Computed values

CaClMnO2 (C2/m); DFT (r2SCAN); mean atomic volume: 16.1 Å³ per atom
AlCrO8W2 (P2/c); Boltzmann equation in r2SCAN+U; wave-like tunneling fraction of the lattice thermal conductivity at 300 K from the Boltzmann transport equation with r2SCAN+U: 4.21 %; average frequency-normalised phonon broadening at 300 K from r2SCAN+U Boltzmann transport calculations: 1.20 %
CaNbO3 (Pnma); r2SCAN, for the best-conducting or the mean polarisation; energy of the lowest-lying plasmon mode for the most conducting or the mean polarization: 2.08 eV
DyFeTc (Imma); DFT (r2SCAN); mean atomic volume: 17.4 Å³ per atom
Pd6Ag2S (Fm-3m); DFT (r2SCAN) (remark: without scattering by electrons; metallic, and in good metals electrons carry most of the heat; the lattice part leaves out scattering by electrons, so may be too high); aa component of the lattice thermal conductivity tensor at 300 K (BTE with r2SCAN force constants): 1.60 W/(m K); BTE-calculated b-direction phonon thermal conductivity κph at 300 K in r2SCAN: 1.60 W/(m K); lattice thermal conductivity along [001] at 300 K obtained by solving the BTE with r2SCAN force constants: 1.60 W/(m K); isotopically pure average lattice thermal conductivity at 300 K (r2SCAN, BTE): 1.60 W/(m K); r2SCAN-BTE phonon thermal conductivity at 300 K, maximised over all directions: 1.60 W/(m K)
In4LiZr3 (P4/mmm); anisotropic Eliashberg theory in r2SCAN; Tc (anisotropic Eliashberg, r2SCAN, any SOC correction included): 0.0 K
Se2Te (P-3m1); r2SCAN+rVV10; density ρ: 5.76 g/cc; decomposition energy ΔEd (compound minus competing phases): 12 meV atom⁻¹; cohesive energy of the solid: 2.64 eV atom⁻¹
La2O5Zn2 (Pnma), gap: HSE06, wavelength: 589, thickness: 500; r2SCAN with independent particles and HSE06's gap, at long wavelengths; n(0) (IPA): 2.02; IPA birefringence Δn(0) in the static limit: 0.033